Compound & Space group & System & Theory & Remark & Result \\
\hline
Cd3MgSe4 & P-43m & - & r2SCAN & - & Γ-point frequency of the computational cell's topmost phonon branch 293.8 cm-1 \\
GeO4Sn & I41md & - & r²SCAN+D3(BJ)-ATM & - & Γ-point frequency of the computational cell's topmost phonon branch 836.6 cm-1; mixing energy relative to GeO2 and SnO2 in the P42/mnm structure 49.54 meV/atom \\
Ge2HfO8Ti & I-4 & - & r2SCAN & - & Γ-point frequency of the computational cell's topmost phonon branch 808.8 cm-1; mixing energy relative to HfGeO4 and TiGeO4 in the I41/a structure 14.93 meV/atom \\
At3Y & Cmcm & - & r²SCAN+D3(BJ) & - & Γ-point frequency of the computational cell's topmost phonon branch 167.9 cm-1 \\
GaOPSe3 & P1 & - & r2SCAN & - & Γ-point frequency of the computational cell's topmost phonon branch 962.1 cm-1 \\
Ag2MgSe4 & I41/a & - & r2SCAN & - & Γ-point frequency of the computational cell's topmost phonon branch 243.7 cm-1 \\
Mg3NiO4 & Pm-3m & -1.5% uniaxial strain along [110] & MACE-MPA-0+D3(BJ) (machine-learned potential) & - & Γ-point frequency of the computational cell's topmost phonon branch 545.0 cm-1; strain energy per atom 1.862 meV/atom; uniaxial stress (+ tensile, − compressive) -4.305 GPa \\
BaCdMgPd & Cm & - & MACE-MPA-0 (machine-learned potential) & - & Γ-point frequency of the computational cell's topmost phonon branch 232.2 cm-1 \\
Ba2Cu6Ga3Sr & C2/m & - & HSE06 & - & Γ-point frequency of the computational cell's topmost phonon branch 207.3 cm-1 \\
Co4Nb3Si4Ta & P-43m & - & HSE06 & - & Γ-point frequency of the computational cell's topmost phonon branch 395.1 cm-1; mixing energy relative to NbCoSi and TaCoSi in the F-43m structure -0.255 meV/atom \\
L10-ordered IrMn & - & uniaxial strain ε = +2.25% along [001] & SevenNet-l3i5 (machine-learned potential) & - & Γ-point frequency of the computational cell's topmost phonon branch 192.5 cm-1; strain energy per atom 4.425 meV/atom; uniaxial stress (+ tensile, − compressive) 4.808 GPa \\
AcLaS3SeTl2 & Pm & - & HSE06 & - & Γ-point frequency of the computational cell's topmost phonon branch 238.8 cm-1; mixing energy relative to AcLaTl2Se4 and AcLaTl2S4 in the P2/m structure -1.309 meV/atom \\
TiZrS3Se & Pm & - & HSE06+D3 & - & Γ-point frequency of the computational cell's topmost phonon branch 361.8 cm-1 \\
CaMg5Se6 & Cm & - & r2SCAN & - & Γ-point frequency of the computational cell's topmost phonon branch 297.4 cm-1; mixing energy relative to MgSe and CaSe in the F-43m structure 15.64 meV/atom \\
In4AsPSb2 & I-4 & - & vdW-DF2 & - & Γ-point frequency of the computational cell's topmost phonon branch 250.4 cm-1 \\
CaMg3Te4 & Pm-3m & - & vdW-DF3-opt2 & - & Γ-point frequency of the computational cell's topmost phonon branch 217.9 cm-1; mixing energy relative to CaTe and MgTe in the Fm-3m structure 36.62 meV/atom \\
Au2Ca3Sb2Sr & P-4m2 & - & HSE06 & - & Γ-point frequency of the computational cell's topmost phonon branch 212.4 cm-1; mixing energy relative to Sr2AuSb and Ca2AuSb in the Fm-3m structure 7.987 meV/atom \\
Al5InO18Y6 & Cm & - & r2SCAN & - & Γ-point frequency of the computational cell's topmost phonon branch 825.8 cm-1; mixing energy relative to YInO3 and YAlO3 in the P63cm structure -1.762 meV/atom \\
Cu4OSe & P-43m & - & HSE06 & - & Γ-point frequency of the computational cell's topmost phonon branch 579.6 cm-1 \\
Br6TiV & P-31m & in the HfVBr6 lattice & rVV10 & - & Γ-point frequency of the computational cell's topmost phonon branch 278.4 cm-1; highest spin magnetic moment among all atomic sites 2.216 μB \\
sodium cyanide & Pnma & - & PBEsol & - & Γ-point frequency of the computational cell's topmost phonon branch 2112 cm-1 \\
BaPtAlIn & Cm & - & r2SCAN & - & Γ-point frequency of the computational cell's topmost phonon branch 300.1 cm-1 \\
NaAgZnSiTe4 & I-4 & - & r2SCAN & - & Γ-point frequency of the computational cell's topmost phonon branch 347.5 cm-1 \\
B4Nb & C2/m & - & PET-MAD-S 1.6 (machine-learned potential) & - & Γ-point frequency of the computational cell's topmost phonon branch 866.2 cm-1 \\
AsCd2Sb3SiSn & P1 & - & LDA & - & Γ-point frequency of the computational cell's topmost phonon branch 349.4 cm-1; mixing energy relative to Cd2Sn2AsSb3 and Cd2Si2AsSb3 in the C2 structure 2.587 meV/atom \\
Ba2CaO6Se & Fm-3m & - & LDA & - & Γ-point frequency of the computational cell's topmost phonon branch 729.7 cm-1 \\
AgF4Sc & P4/mmm & - & PBEsol & - & Γ-point frequency of the computational cell's topmost phonon branch 478.5 cm-1 \\
Ga2SeS3 & P1 & - & PBEsol & - & Γ-point frequency of the computational cell's topmost phonon branch 378.0 cm-1; mixing energy relative to GaSe2 and GaS2 in the P1 structure -18.67 meV/atom \\
CrRbTe2 & R3m & - & HSE06 & - & Γ-point frequency of the computational cell's topmost phonon branch 230.1 cm-1; highest spin magnetic moment among all atomic sites 3.508 μB \\
In3Sc2Ti & P4/mmm & - & r2SCAN & doubtful: the cells may be in different spin or electronic states, so their differences needn't come from the stated change & Γ-point frequency of the computational cell's topmost phonon branch 249.8 cm-1 \\
AlAsGa3P3 & Pmm2 & - & HSE06 & - & Γ-point frequency of the computational cell's topmost phonon branch 427.8 cm-1 \\
gallium antimonide & - & - & PBEsol & - & Γ-point frequency of the computational cell's topmost phonon branch 218.6 cm-1 \\